RbTl2NbO4 in Imm2 / PBEsol, with HSE06's band energies / conduction-band valley factor: 1.3